[LDA] Ta₅V₃W₂Ru₂ (I4mm, tetragonal) (remark: doubtful: it includes the strain energy of another functional's geometry): Ta₄WRu–V₄WRu mixing energy (P4/mmm endmembers as reference) = 41.81 meV atom⁻¹